{"formula": "scandium carbodiimide", "sg": "R-3c", "case": "Hf-on-Sc substitution (Hf_Sc), chemical potential limit: equilibrium with host decomposition phases", "xc": "r2SCAN with HSE06 band edges", "remark": "further charges may be stable", "formation energy with Fermi level in mid gap [eV]": 0.47}
{"formula": "Ag2Zr(SeO3)2F2", "sg": "Cmce", "case": "vanadium-on-Zr substitution, chemical potential limit: equilibrium with host decomposition phases", "xc": "r2SCAN with HSE06 band edges", "formation energy with Fermi level in mid gap [eV]": 1.41}
{"formula": "HfO2", "sg": "Pca21", "case": "Mo on Hf's site, in the growth that favours it most", "xc": "r2SCAN with HSE06 band edges", "formation energy with Fermi level in mid gap [eV]": 0.83}
{"formula": "B1 aluminum nitride", "case": "O-on-N substitution (O_N), defect formation energy minimized over growth conditions", "xc": "r2SCAN with HSE06 band edges", "formation energy with Fermi level in mid gap [eV]": 1.00}